## BaY2ZnO5 (Pnma)
r²SCAN results
density: 6.14 g/cm³
energy above competing phases: 1 meV/atom
cohesive energy: 6.05 eV/atom